Calculated properties

ZnAl₅O₈ (space group F4̄3m) was studied in DFT (r2SCAN), where its smallest principal plasma frequency ħω_p equals 3.05 eV, its ωp,mid/ωp,max (principal values) equals 1, its α_sol (flat surface) equals 61 %, its visible light transmittance of a film 10 nm thick equals 96 %, its Q_LSP (−ε′/ε″) at 633 nm equals 0.00 and its optical reflectance for 633 nm light equals 3 %.
Within DFT (r2SCAN), Li2AgIn (space group F-43m) is found to have a smallest principal plasma frequency ħω_p of 7.53 eV, an ωp,mid/ωp,max (principal values) of 1, an α_sol (flat surface) of 16 %, a visible light transmittance of a film 10 nm thick of 67 %, a Q_LSP (−ε′/ε″) at 350 nm of 0.00 and an optical reflectance for 350 nm light of 37 %.
Within DFT (r2SCAN), Fe3Co3Si2 (space group R3m) is found to have a smallest principal plasma frequency ħω_p of 4.84 eV, an ωp,mid/ωp,max (principal values) of 1, an α_sol (flat surface) of 43 %, a visible light transmittance of a film 10 nm thick of 14 %, a Q_LSP (−ε′/ε″) at 633 nm of 0.00 and an optical reflectance for 633 nm light of 54 %.
Ti4NbIn3 (space group I4/mmm) (wavelength: 633, thickness: 10) was studied in DFT (r2SCAN), where its smallest principal plasma frequency ħω_p equals 1.57 eV, its ωp,mid/ωp,max (principal values) equals 1, its optical reflectance for 633 nm light equals 57 %, its Q_LSP (−ε′/ε″) at 633 nm equals 0.00, its CIE L* equals 80 and its red–green coordinate a* equals -2.
anti-ThCr2Si2-type La₂BiO₂ was studied in DFT (r2SCAN), where its smallest principal plasma frequency ħω_p equals 0.16 eV, its ωp,mid/ωp,max (principal values) equals 1, its α_sol (flat surface) equals 52 %, its visible light transmittance of a film 10 nm thick equals 92 %, its Q_LSP (−ε′/ε″) at 633 nm equals 0.00 and its optical reflectance for 633 nm light equals 41 %.
Within r²SCAN+rVV10, BaCu (space group P6₃/mmc) (wavelength: 633, thickness: 10) is found to have a smallest principal plasma frequency ħω_p of 2.70 eV, an ωp,mid/ωp,max (principal values) of 1, an optical reflectance for 633 nm light of 68 %, a Q_LSP (−ε′/ε″) at 633 nm of 1.07, a CIE L* of 80 and a red–green coordinate a* of 4.
Na3Cd11 (space group Immm) (wavelength: 950, thickness: 10) was studied in r²SCAN+rVV10, where its smallest principal plasma frequency ħω_p equals 4.67 eV, its ωp,mid/ωp,max (principal values) equals 0.86, its optical reflectance for 950 nm light equals 79 %, its Q_LSP (−ε′/ε″) at 950 nm equals 0.95, its CIE L* equals 90 and its red–green coordinate a* equals 0.00.
NaBaNb₂O₆ (space group P4/mmm) was studied in DFT (r2SCAN), where its smallest principal plasma frequency ħω_p equals 3.69 eV, its ωp,mid/ωp,max (principal values) equals 0.97, its α_sol (flat surface) equals 53 %, its visible light transmittance of a film 10 nm thick equals 98 %, its Q_LSP (−ε′/ε″) at 633 nm equals 0.00 and its optical reflectance for 633 nm light equals 0.00 %.
Within DFT (PBEsol), Sc₂Mo (space group P4/nmm) (wavelength: 633, thickness: 10) is found to have a smallest principal plasma frequency ħω_p of 1.94 eV, an ωp,mid/ωp,max (principal values) of 1, an optical reflectance for 633 nm light of 53 %, a Q_LSP (−ε′/ε″) at 633 nm of 0.02, a CIE L* of 78 and a red–green coordinate a* of 0.00.
YBi₁₂O₂₀ (space group I23) was studied in DFT (r2SCAN), where its smallest principal plasma frequency ħω_p equals 1.17 eV, its ωp,mid/ωp,max (principal values) equals 1, its α_sol (flat surface) equals 83 %, its visible light transmittance of a film 10 nm thick equals 89 %, its Q_LSP (−ε′/ε″) at 633 nm equals 0.00 and its optical reflectance for 633 nm light equals 17 %.
Within DFT (r2SCAN), Li₆Au₃Tl (space group P2₁/m) (wavelength: 1240, thickness: 10) is found to have a smallest principal plasma frequency ħω_p of 3.15 eV, an ωp,mid/ωp,max (principal values) of 0.79, an optical reflectance for 1240 nm light of 79 %, a Q_LSP (−ε′/ε″) at 1240 nm of 0.67, a CIE L* of 88 and a red–green coordinate a* of 1.
ScHf₂N₃ (space group C2/m) was studied in r²SCAN+rVV10, where its smallest principal plasma frequency ħω_p equals 6.78 eV, its ωp,mid/ωp,max (principal values) equals 0.97, its α_sol (flat surface) equals 15 %, its visible light transmittance of a film 10 nm thick equals 80 %, its Q_LSP (−ε′/ε″) at 633 nm equals 9.08 and its optical reflectance for 633 nm light equals 94 %.
Cu₄MnTe₄ (space group C2/m) (wavelength: 633, thickness: 10) was studied in DFT (r2SCAN), where its smallest principal plasma frequency ħω_p equals 2.60 eV, its ωp,mid/ωp,max (principal values) equals 0.89, its optical reflectance for 633 nm light equals 30 %, its Q_LSP (−ε′/ε″) at 633 nm equals 0.00, its CIE L* equals 63 and its red–green coordinate a* equals 0.00.
Within DFT (r2SCAN), Sc₃SeS₂ (space group Immm) is found to have a smallest principal plasma frequency ħω_p of 3.78 eV, an ωp,mid/ωp,max (principal values) of 0.88, an α_sol (flat surface) of 32 %, a visible light transmittance of a film 10 nm thick of 75 %, a Q_LSP (−ε′/ε″) at 633 nm of 1.83 and an optical reflectance for 633 nm light of 71 %.
Ga₃Te (space group R3̄m) (wavelength: 633, thickness: 10) was studied in DFT (PBEsol), where its smallest principal plasma frequency ħω_p equals 7.22 eV, its ωp,mid/ωp,max (principal values) equals 0.90, its optical reflectance for 633 nm light equals 79 %, its Q_LSP (−ε′/ε″) at 633 nm equals 1.09, its CIE L* equals 91 and its red–green coordinate a* equals 1.
Within DFT (r2SCAN), VFeAs2 (space group P21/m) (wavelength: 633, thickness: 10) is found to have a smallest principal plasma frequency ħω_p of 1.56 eV, an ωp,mid/ωp,max (principal values) of 0.99, an optical reflectance for 633 nm light of 47 %, a Q_LSP (−ε′/ε″) at 633 nm of 0.00, a CIE L* of 74 and a red–green coordinate a* of -1.
Within DFT (r2SCAN), CrTi₃Te₆ (space group C2/m) (wavelength: 633, thickness: 10) is found to have a smallest principal plasma frequency ħω_p of 0.69 eV, an ωp,mid/ωp,max (principal values) of 0.69, an optical reflectance for 633 nm light of 37 %, a Q_LSP (−ε′/ε″) at 633 nm of 0.00, a CIE L* of 68 and a red–green coordinate a* of 0.00.
Cr₃SiB₄ (space group Pmmm) (wavelength: 633, thickness: 10) was studied in DFT (PBEsol), where its smallest principal plasma frequency ħω_p equals 3.03 eV, its ωp,mid/ωp,max (principal values) equals 0.89, its optical reflectance for 633 nm light equals 58 %, its Q_LSP (−ε′/ε″) at 633 nm equals 0.00, its CIE L* equals 80 and its red–green coordinate a* equals -3.
Within DFT (PBEsol), SrLa3Te4 (space group Cmmm) (wavelength: 633, thickness: 10) is found to have a smallest principal plasma frequency ħω_p of 3.68 eV, an ωp,mid/ωp,max (principal values) of 0.91, an optical reflectance for 633 nm light of 19 %, a Q_LSP (−ε′/ε″) at 633 nm of 0.00, a CIE L* of 47 and a red–green coordinate a* of 5.
Within DFT (r2SCAN), Ca₂La₃N₄ (space group C2/m) (wavelength: 633, thickness: 10) is found to have a smallest principal plasma frequency ħω_p of 0.89 eV, an ωp,mid/ωp,max (principal values) of 0.94, a width of the transparency window above the lowest plasmon of 0.57 eV, an optical reflectance for 633 nm light of 27 %, a Q_LSP (−ε′/ε″) at 633 nm of 0.00 and a CIE L* of 58.
Ca₂ScO₃ (space group P3̄m1) was studied in DFT (r2SCAN), where its smallest principal plasma frequency ħω_p equals 1.60 eV, its ωp,mid/ωp,max (principal values) equals 1, its α_sol (flat surface) equals 42 %, its Q_LSP (−ε′/ε″) at 1550 nm equals 3.01, its optical reflectance for 1550 nm light equals 77 % and its reflectance contrast between polarisations at 1550 nm equals 51 points.
Within DFT (r2SCAN), TaWSe4 (space group P-6m2) is found to have a smallest principal plasma frequency ħω_p of 0.74 eV, an ωp,mid/ωp,max (principal values) of 1, an α_sol (flat surface) of 67 %, a visible light transmittance of a film 10 nm thick of 52 %, a Q_LSP (−ε′/ε″) at 633 nm of 0.00 and an optical reflectance for 633 nm light of 31 %.
Within DFT (r2SCAN), YCo₂Ga₃ (space group Cmcm) (wavelength: 633, thickness: 10) is found to have a smallest principal plasma frequency ħω_p of 2.64 eV, an ωp,mid/ωp,max (principal values) of 0.95, an optical reflectance for 633 nm light of 49 %, a Q_LSP (−ε′/ε″) at 633 nm of 0.00, a CIE L* of 74 and a red–green coordinate a* of 1.
Within DFT (PBEsol), Ag₂BiCuSe₄ (space group I4̄) (wavelength: 633, thickness: 10) is found to have a smallest principal plasma frequency ħω_p of 2.35 eV, an ωp,mid/ωp,max (principal values) of 1, an optical reflectance for 633 nm light of 26 %, a Q_LSP (−ε′/ε″) at 633 nm of 0.00, a CIE L* of 63 and a red–green coordinate a* of -8.
LiMg₃Ga₃ (space group Cmcm) (wavelength: 633, thickness: 10) was studied in DFT (r2SCAN), where its smallest principal plasma frequency ħω_p equals 4.87 eV, its ωp,mid/ωp,max (principal values) equals 0.72, its optical reflectance for 633 nm light equals 63 %, its Q_LSP (−ε′/ε″) at 633 nm equals 0.45, its CIE L* equals 84 and its red–green coordinate a* equals 1.
PtGe2 (space group Pnnm) (wavelength: 633, thickness: 10) was studied in DFT (r2SCAN), where its smallest principal plasma frequency ħω_p equals 3.74 eV, its ωp,mid/ωp,max (principal values) equals 0.75, its optical reflectance for 633 nm light equals 40 %, its Q_LSP (−ε′/ε″) at 633 nm equals 0.00, its CIE L* equals 71 and its red–green coordinate a* equals 0.00.
Pt₂AgGa (space group P4/mmm) (wavelength: 633, thickness: 10) was studied in DFT (r2SCAN), where its smallest principal plasma frequency ħω_p equals 6.54 eV, its ωp,mid/ωp,max (principal values) equals 0.86, its optical reflectance for 633 nm light equals 63 %, its Q_LSP (−ε′/ε″) at 633 nm equals 0.41, its CIE L* equals 82 and its red–green coordinate a* equals 0.00.
Within DFT (PBEsol), KBa4O5 (space group Immm) (wavelength: 633, thickness: 10) is found to have a smallest principal plasma frequency ħω_p of 0.92 eV, an ωp,mid/ωp,max (principal values) of 0.95, a width of the transparency window above the lowest plasmon of 2.78 eV, an optical reflectance for 633 nm light of 6 %, a Q_LSP (−ε′/ε″) at 633 nm of 0.00 and a CIE L* of 33.
Ba6Ti7Ta9O42 (space group P3) (wavelength: 633, thickness: 10) was studied in DFT (r2SCAN), where its smallest principal plasma frequency ħω_p equals 0.88 eV, its ωp,mid/ωp,max (principal values) equals 0.69, its width of the transparency window above the lowest plasmon equals 3.27 eV, its optical reflectance for 633 nm light equals 15 %, its Q_LSP (−ε′/ε″) at 633 nm equals 0.00 and its CIE L* equals 46.
ThSiTe (space group I4/mmm) was studied in DFT (r2SCAN), where its smallest principal plasma frequency ħω_p equals 1.61 eV, its ωp,mid/ωp,max (principal values) equals 1, its α_sol (flat surface) equals 56 %, its visible light transmittance of a film 200 nm thick equals 0.00 %, its Q_LSP (−ε′/ε″) at 555 nm equals 0.00 and its optical reflectance for 555 nm light equals 39 %.
CrGa₂ (space group C2/c) (wavelength: 633, thickness: 10) was studied in DFT (r2SCAN), where its smallest principal plasma frequency ħω_p equals 2.11 eV, its ωp,mid/ωp,max (principal values) equals 0.92, its optical reflectance for 633 nm light equals 59 %, its Q_LSP (−ε′/ε″) at 633 nm equals 0.00, its CIE L* equals 80 and its red–green coordinate a* equals 1.
Within r²SCAN+rVV10, SnSbSe3 (space group R3m) (wavelength: 633, thickness: 10) is found to have a smallest principal plasma frequency ħω_p of 2.98 eV, an ωp,mid/ωp,max (principal values) of 1, an optical reflectance for 633 nm light of 50 %, a Q_LSP (−ε′/ε″) at 633 nm of 0.00, a CIE L* of 76 and a red–green coordinate a* of -1.